Calculations on the reaction O-H* + SiMe2Cl2 → O-SiMe2Cl* + HCl (SiMe2Cl2 = dichlorodimethylsilane) on a-Al₂O₃ (7.2 OH/nm²) (1.11 nm² cell, gas at 10 Pa) with transition-state theory on ωB97M-V//r²SCAN+rVV10 (remark: r2SCAN+rVV10 missed its lab check on sticking probabilities; a lower path may exist; an adduct forms first, over the path's highest saddle; one patch of a glass that a learned potential made; the slab has a lower form) yield a log10 of the probability of reaction per gas-surface collision at 250 °C of -3.4. With transition-state theory on r²SCAN+rVV10, we obtain for the reaction [C6H6N]* + HfCl4 → Cl* + [C6H6N]HfCl3* at a full inhibitor layer of aniline (bound by aniline → C6H6N* + ½ H2; 3.7 per nm²) on bare (110) face of copper (1.08 nm² cell, gas at 10 Pa) (remark: not checked against measurements; the product can fall back, so it assumes a further step that takes 1 s; the top may be a constrained point on the way into the layer; with estimated vibrations) a log10 of net reaction events per site per second at 150 °C, disregarding competing reactions of -8.8, a log10 of net reaction events per site per second at 250 °C, disregarding competing reactions of -9.5 and a log10 of net reaction events per site per second at 350 °C, disregarding competing reactions of -9.9. Calculations on the reaction C8H20NSi* + H2O → SiMe2(nBu)(NMe2) + OH* at a full inhibitor layer of butyl(dimethylamino)dimethylsilane (bound by SiMe2(nBu)(NMe2) → SiC8H20N* + ½ H2; 2.0 per nm²) on bare (110) face of tungsten (1.48 nm² cell, gas at 10 Pa) with transition-state theory on optB88-vdW//r²SCAN+rVV10 (remark: r2SCAN+rVV10 missed its lab check on layers' densities and losses) yield an Arrhenius activation energy for product desorption into the gas phase at 250 °C of 1.23 eV and a log10 k in s⁻¹ for the product desorption step at 250 °C of 7.0. With transition-state theory on rev-vdW-DF2//r²SCAN+rVV10, we obtain for the reaction Ru(cymene)(C6H7)* + H2 → RuH(C6H7)(cymene·H)* on Cu2O(100) with 5.6 bridging OH per nm² (a model of copper's native oxide), carrying the product of Ru(cymene)(chd) → C16H21Ru* + H* (by C-H scission, and then H2O leaves to the gas, taking the surface's OH with it) (1.43 nm² cell, gas at 10 Pa) (remark: not checked against measurements; a lower path may exist; the precursor's own reaction is doubtful; the product can fall back, so it assumes a further step that takes 1 s; with estimated vibrations) a log10 of net reaction events per site per second at 150 °C, disregarding competing reactions of -22.8, a log10 of net reaction events per site per second at 250 °C, disregarding competing reactions of -20.4, a log10 of net reaction events per site per second at 350 °C, disregarding competing reactions of -18.7 and a log10 of net reaction events per site per second at 450 °C, disregarding competing reactions of -17.6. Calculations on MoCl5 adsorbed on a full inhibitor layer of phenol (bound by phenol → C6H5O* + ½ H2; 5.6 per nm²), less one molecule per cell, on bare TiN(100) (1.78 nm² cell) with optB88-vdW//r²SCAN+rVV10 (remark: not checked against measurements; its electronic state is in doubt; the adsorbed precursor has a lower state, perhaps behind a barrier; the adsorbed precursor is ionized, so this holds only at about one per cell) yield a molecular ΔE_ads (negative for binding) of -1.90 eV. With transition-state theory on rev-vdW-DF2//r²SCAN+rVV10, we obtain for the reaction AlEt3 → AlEt2* + Et* (AlEt3 = triethylaluminium) at a full inhibitor layer of butanethiol (bound by BuSH → C4H9S* + ½ H2; 5.7 per nm²), less one molecule per cell, on bare Ru(0001) (1.57 nm² cell, gas at 10 Pa) (remark: not checked against measurements; from a constrained structure, not a true saddle; the product can fall back, so it assumes a further step that takes 1 s; the top may be a constrained point on the way into the layer; with estimated vibrations) a log10 of net reaction events per site per second at 150 °C, disregarding competing reactions of -11.2, a log10 of net reaction events per site per second at 250 °C, disregarding competing reactions of -12.1 and a log10 of net reaction events per site per second at 350 °C, disregarding competing reactions of -12.7. Calculations on H2 adsorbed on methylated amorphous SiO2 (a model of SiOCH), with 2.8 Si-CH3 and 1.4 OH per nm², carrying the product of O-H* + Mo(NMe2)4 → O-Mo(NMe2)3* + HNMe2 (1.45 nm² cell) with r²SCAN+rVV10 (remark: not checked against measurements; a bond of the adsorbed molecule is much longer than in the gas; one patch of a glass that a learned potential made; the slab may have a lower form) yield a molecular ΔE_ads (negative for binding) of -0.27 eV. With transition-state theory on rev-vdW-DF2//r²SCAN+rVV10 (no better than guessing on published processes), we obtain for the initial uptake of bis(tert-butylimido)bis(dimethylamido)molybdenum with no inhibitor on wurtzite CoO(0001) with 5.7 bridging OH per nm² (a model of cobalt's native oxide) versus amorphous SiO2 with 4.1 OH per nm² (precursor at 10 Pa) (remark: this method missed its lab check on sticking probabilities; first steps on ideal surfaces, not a film's selectivity; one patch of a glass that a learned potential made; the slab has a lower form; this approach missed its lab check on selectivity; this method nearly closes the oxide's gap; uptake on SiO2 may be too high) a base-10 logarithm of the oxidized-Co-to-SiO₂ uptake rate ratio at 150 °C of 0.0, a base-10 logarithm of the oxidized-Co-to-SiO₂ uptake rate ratio at 250 °C of 0.0 and a base-10 logarithm of the oxidized-Co-to-SiO₂ uptake rate ratio at 350 °C of -0.8. Calculations on the reaction O-H* + HfCl4 → O-HfCl3* + HCl at a full inhibitor layer of 1,2,4-triazole (bound by triazole + OH* → C2H2N3* + H2O; 4.2 per nm²) on a-HfO₂ (6.7 OH/nm²) (1.19 nm² cell) with rev-vdW-DF2//r²SCAN+rVV10 (remark: not checked against measurements; one patch of a glass that a learned potential made) yield an overall energy change of reaction from isolated reactants to isolated products of 1.10 eV. With transition-state theory on r²SCAN+rVV10, we obtain for the reaction [C6H5N]H* + MoO2Cl2 → [C6H5N]MoOCl2(OH)* at a full inhibitor layer of aniline (bound by aniline + OH* → C6H6N* + H2O; 3.6 per nm²) on model of the native oxide film on cobalt, wurtzite CoO(0001) with bridging OH at a surface density of 5.7 nm⁻² (1.40 nm² cell, gas at 10 Pa) (remark: not checked against measurements; an unconfirmed saddle; its electronic state is in doubt; with estimated vibrations) a log10 of the pre-exponential factor for the reaction from the adsorbed state in s⁻¹ at 400 °C of 13.7 and a base-10 logarithm of the unimolecular rate constant from the adsorbed state in s⁻¹ at 400 °C of -1.4. With transition-state theory on r²SCAN+rVV10, we obtain for H2O adsorbed on a full inhibitor layer of 3-hexyne (bound by hexyne + H* → C6H11*; 2.7 per nm²) on amorphous WO3 with 4.1 OH per nm² (a model of tungsten's native oxide) (1.46 nm² cell, gas at 10 Pa) (remark: this method missed its lab check on layers' densities and losses; one patch of a glass that a learned potential made) a log10 of the equilibrium site occupancy (fraction of sites) by the intact molecule at 250 °C, neglecting reactions of -7.4. With transition-state theory on ωB97M-V//r²SCAN+rVV10, we obtain for HfCl4 adsorbed on a full inhibitor layer of phenol (bound by phenol → C6H5O* + H*; 1.7 per nm²), less one molecule per cell, on amorphous Si3N4 with 4.3 NH2 and 4.3 NH per nm² (1.16 nm² cell, gas at 10 Pa) (remark: not checked against measurements; one patch of a glass that a learned potential made; the slab has a lower form; with estimated vibrations) a log10 of the equilibrium site occupancy (fraction of sites) by the intact molecule at 250 °C, neglecting reactions of 0.0. With transition-state theory on optB88-vdW//r²SCAN+rVV10, we obtain for the reaction Si-H* + MoCl5 → Si-MoCl4* + HCl on Si0.5Ge0.5(100)-(2×1), with one H on each dimer atom (1.22 nm² cell, gas at 10 Pa) (remark: r2SCAN+rVV10 missed its lab check on sticking probabilities; one random arrangement of the alloy; with estimated vibrations) a base-10 logarithm of the unimolecular rate constant from the adsorbed state in s⁻¹ at 250 °C of 5.1. With r²SCAN+rVV10, we obtain for tetrakis(dimethylamido)hafnium adsorbed on a full inhibitor layer of butylphosphonic acid (bound by BuPO3H2 + OH* → PC4H10O3* + H2O; 3.4 per nm²) on amorphous MoO₃ with 4.1 OH/nm² (model of the native oxide on Mo) (1.46 nm² cell) (remark: not checked against measurements; includes a rearrangement of the surface; its electronic state is in doubt; one patch of a glass that a learned potential made) a molecular ΔE_ads (negative for binding) of -1.40 eV. With transition-state theory on optB88-vdW//r²SCAN+rVV10, we obtain for diethylzinc adsorbed on a full inhibitor layer of butanethiol (bound by BuSH → C4H9S* + ½ H2; 5.9 per nm²) on bare Mo(110) (1.54 nm² cell) (remark: not checked against measurements; with estimated vibrations) a common logarithm of k_des in s⁻¹ for the molecularly adsorbed species leaving intact at 150 °C of 12.1 and a common logarithm of k_des in s⁻¹ for the molecularly adsorbed species leaving intact at 250 °C of 13.0. Calculations on the reaction Ru(tmm)(CO)3 → Ru(tmm)(CO)2* + CO* (Ru(tmm)(CO)3 = tricarbonyl(trimethylenemethane)ruthenium) on bare WC(0001), ending in W (0.88 nm² cell) with RPBE//r²SCAN+rVV10 (remark: r2SCAN+rVV10 missed its lab check on barriers; a lower path may exist) yield an apparent barrier (transition state vs. separated reactants) of -2.83 eV. With RPBE//r²SCAN+rVV10, we obtain for the reaction RuO4 → Ru* + O* + O* + O* + O* (in which further bonds part too) on bare Ta(110) (1.23 nm² cell) (remark: r2SCAN+rVV10 missed its lab check on barriers; a higher saddle may lie on the way; a structure isn't fully relaxed; other bonds change too) an apparent barrier (transition state vs. separated reactants) of -10.86 eV and a largest barrier from a minimum on the path itself of -0.02 eV. Calculations on the reaction O-H* + MoOCl4 → O-MoCl4(OH)* on hydroxylated rutile SnO2(110), with 4.7 terminal OH and 4.7 bridging OH per nm² (1.29 nm² cell) with HSE06-D3(BJ)//r²SCAN+rVV10 (remark: r2SCAN+rVV10 missed its lab check on barriers; other bonds change too; sensitive to the slab's thickness; the saddle may be that of another motion) yield an apparent barrier (transition state vs. separated reactants) of -0.47 eV. With transition-state theory on r²SCAN+rVV10 (no better than guessing on published processes), we obtain for the initial uptake of tetrakis(ethylmethylamido)hafnium with no inhibitor on clean Ru(0001) surface versus an a-HfO₂ surface with 6.7 OH groups per nm² (precursor at 10 Pa) (remark: this method missed its lab check on sticking probabilities; first steps on ideal surfaces, not a film's selectivity; one patch of a glass that a learned potential made; this approach missed its lab check on selectivity; uptake on HfO2 may be too high; uptake on Ru(0001) may be too high) a log10(R_Ru(0001)/R_HfO₂) for uptake at 150 °C of 0.0, a log10(R_Ru(0001)/R_HfO₂) for uptake at 250 °C of 0.0 and a log10(R_Ru(0001)/R_HfO₂) for uptake at 350 °C of 0.0.